DFT results

Formula	Space group	Theory	Remark	ΔHf [eV/atom]
TiV	Imma	DFT-HSE06	doubtful: the cell's symmetry or starting geometry may have kept it from a lower structure	0.05
hexagonal CuAl2Si	#194	DFT-PBEsol	-	0.13